DFT results

| Compound | Space group | Case | Functional | Remark | Result |
|---|---|---|---|---|---|
| rhombohedral Sr₂NiGe | R3m, No. 160 | (112̄0) face, 10.5 Å film | LDA | - | electronic DOS in a window of about ±0.2 eV centered on the Fermi energy 0.918 states/eV per atom |
| orthorhombic MgCdZn₂O₄ | Pmm2, No. 25 | neutral point defect v_Zn, 32-atom cell | vdW-DF-cx | doubtful: the moment doesn't fit the electron count, so bands are partly filled on this k-mesh | total spin magnetic moment of the cell 1.877 Bohr magnetons; maximum atom-resolved spin moment 0.266 Bohr magnetons |
| orthorhombic Y₇TaIr₆Au₂ | Imm2, No. 44 | far pair | r2SCAN+SOC | doubtful: it includes the strain energy of another functional's geometry | energy change ΔE on forming the pair from isolated defects -0.420 eV |
| Pt3AgCu4 | Pmm2 | - | HSE06 | - | electronic DOS in a window of about ±0.4 eV centered on the Fermi energy 0.336 states/eV per atom |
| orthorhombic ScRhAs | Pnma, No. 62 | (001) face, 11.2 Å film | r2SCAN | - | E_surf 1.74 J m-2 |
| Ca3Au2Ga7 | C2/m | neutral Ca interstitial, 36-atom cell | HSE12s | - | electronic DOS in a window of about ±0.4 eV centered on the Fermi energy 0.278 states/eV per atom |
| orthorhombic TaIrSi | Pnma, No. 62 | (001) face, 14.5 Å film | HSE06 | - | calculated bandgap energy 0.00 eV |
| YCo2B2C | I4/mmm | - | OFR2 | - | electronic DOS in a window of about ±0.4 eV centered on the Fermi energy 0.824 states/eV per atom |
| cubic Pd₇Ni | Fm3̄m, No. 225 | neutral point defect v_Pd (next to 2 Ni and 10 Pd), 32-atom cell, Ni-rich | MACE-MPA-0 (machine-learned potential) | - | defect formation enthalpy ΔHf 1.28 eV |
| orthorhombic Ta₃Nb₄N₇ | Amm2, No. 38 | point defect Hf_Nb (site 4 of 4), 12.5% Hf | r2SCAN | - | a 2.880 Å; b-axis length 2.953 Å; c 35.85 Å; average nearest-neighbor distance at the 6-coordinate dopant site 2.258 Å; relative change in volume per atom 0.612 % |
| cubic Ti₄Au₄AlTl₃ | P4̄3m, No. 215 | - | HISS | - | isotropic aggregate VP 4.087 km s⁻¹; transverse elastic wave velocity in the polycrystal 1.994 km s⁻¹; ΘD (elastic) 244.7 K |
| Fe3As | P63/mmc | (0001) surface, 4.2 Å film | r2SCAN+rVV10 | - | work function φ 4.52 eV |
| trigonal Ca₆Sn₂O | P3̄m1, No. 164 | neutral point defect Heᵢ, 27-atom cell | HSE06 | - | calculated largest Eg near the Fermi energy 0.253 eV; calculated ε(lowest unoccupied) − ε(highest occupied) 0.253 eV |
| Ir3Cu | P4/mmm | neutral Ir-on-Cu antisite, 32-atom cell | PBEsol | - | electronic DOS in a window of about ±0.4 eV centered on the Fermi energy 0.869 states/eV per atom |
| orthorhombic Al₄CO₄ | Cmc2₁, No. 36 | - | B1WC | - | calculated largest Eg near the Fermi energy 5.090 eV; calculated ε(lowest unoccupied) − ε(highest occupied) 5.090 eV |
| tetragonal Sc₂Ge | P4/nmm, No. 129 | (001) face, 14.8 Å film | HSE03 | - | electronic DOS in a window of about ±0.2 eV centered on the Fermi energy 0.342 states/eV per atom |